Formula, Case, Theory, Remark, "Energy of the final state relative to the neutral dangling bond alone, H2 in the gas and a hole at the valence edge of GaAs [eV]"
As atom with a dangling bond and two back bonds to Ga near the boundary between Al2O3 and As-terminated (001) GaAs, "0.7 Å into the GaAs from interface 1, the upper As-terminated (001) face of GaAs against Al2O3, total charge +1, reaction: As-H + H in a bond of the channel → bare As + H2", HSE06 hybrid DFT, one path at one site in one model; the bonds that change differ from those named; an end point may not be fully relaxed; not checked against measurements, -0.92